DFT results

| Compound | Case | Functional | ⟨Z*⟩ of Ba [e] | ⟨Z*⟩ of Hf [e] | ⟨Z*⟩ of O [e] |
|---|---|---|---|---|---|
| polar orthorhombic (Pca21) HfO2 with Ba on 3.12% of the cation sites and compensating vacancies on 1.56% of the O sites | (001) film at 0% biaxial strain, one quasi-random Hf31BaO63 cell | r2SCAN+rVV10 | 2.86 | 5.18 | -2.60 |